Calculated properties

orthorhombic mercury peroxide(010) surface (Pbca) by r2SCAN meta-GGA → specific surface energy 0.20 J m⁻²
Mg2TeO5 (C2/c), (11-2) surface by r2SCAN meta-GGA → specific surface energy 1.20 J m⁻²